ZnRh₈Si₃ (Pm, #6) (spin-orbit: if heavy) was studied in r2SCAN, where its resistivity at 300 K of a square wire 8 nm wide in r2SCAN, with any correction for spin-orbit coupling equals 65.0 μΩ cm.